First-principles data

W2Nb2SSe7 [Pm, No. 6] by r2SCAN+rVV10 (remark: doubtful) => N(E) within ~0.4 eV of EF 0.350 states/eV per atom
TiB [Pnma, No. 62] by optB88-vdW => N(E) within ~0.4 eV of EF 0.536 states/eV per atom
Al4CuRu [I422, No. 97], Zn-for-Cu substitution (ZnCu), 1 in 4 by PBEsol => N(E) within ~0.4 eV of EF 0.484 states/eV per atom
pyrite-type PdSe2, I-for-Se substitution (ISe), 1 in 16 by LDA => N(E) within ~0.4 eV of EF 0.575 states/eV per atom